harmonic transition-state theory on r2SCAN+rVV10//rev-vdW-DF2 predicts that the reaction Al(N(CH₃)₂)* → Al* + N(CH₃)₂* on Al/Ni-terminated NiAl(110) (remark: the same calculation in rev-vdW-DF2 missed its lab check on barriers; the saddle has no imaginary mode on a rigid slab) has a base-10 logarithm of the forward reaction rate constant in s⁻¹ at 200 °C of -3.6, a base-10 logarithm of the forward reaction rate constant in s⁻¹ at 300 °C of -0.9, a base-10 logarithm of the forward reaction rate constant in s⁻¹ at 400 °C of 1.0 and a log10 of the reverse rate constant in s⁻¹ at 300 °C, per site at unit coverages of 10.8.